DFT results

crystal, space group, case, method, lattice thermal conductivity [W/m·K], monoisotopic lattice thermal conductivity [W/m·K], phonon thermal conductivity κ_ph in grains of size 100 nm [W/m·K], phononic thermal diffusivity [mm²/s], isochoric heat capacity per unit volume [MJ/(m³ K)], specific-heat-weighted anharmonic phonon linewidth in percent of frequency
ZnCoP2O7, P21/c, T/K = 600, r2SCAN+U, 1.9, 2.0, 1.8, 0.60, 3.26, 5.3